DFT results

When calcium tantalum telluride (Ca2TaTe4) (P-1, #2) is calculated with r2SCAN, the formation energy per atom is -1.23 eV atom⁻¹.